Calculated properties

When Sr2Ge2Bi (space group No. 65) is calculated with r²SCAN+rVV10, the interband part of Im ε(ω) at a photon energy of 3 eV is 13 and the interband part of Im ε(ω) at a photon energy of 5 eV is 6.9.
When Er4YAl15 (space group No. 166) is calculated with DFT (r2SCAN), the interband part of Im ε(ω) at a photon energy of 3 eV is 21 and the interband part of Im ε(ω) at a photon energy of 5 eV is 7.6.
We ran DFT (r2SCAN) on LaRh2PdGa4 (space group No. 166) and found that its interband part of Im ε(ω) at a photon energy of 0.5 eV is 34, its interband part of Im ε(ω) at a photon energy of 0.75 eV is 39, its interband part of Im ε(ω) at a photon energy of 1 eV is 50, its interband part of Im ε(ω) at a photon energy of 1.25 eV is 28, its interband part of Im ε(ω) at a photon energy of 1.5 eV is 16 and its interband part of Im ε(ω) at a photon energy of 2 eV is 14.
We ran DFT (r2SCAN) on LaCu4Al2 (space group No. 139) and found that its interband part of Im ε(ω) at a photon energy of 0.5 eV is 52, its interband part of Im ε(ω) at a photon energy of 0.75 eV is 30, its interband part of Im ε(ω) at a photon energy of 1 eV is 25, its interband part of Im ε(ω) at a photon energy of 1.25 eV is 26, its interband part of Im ε(ω) at a photon energy of 1.5 eV is 26 and its interband part of Im ε(ω) at a photon energy of 2 eV is 22.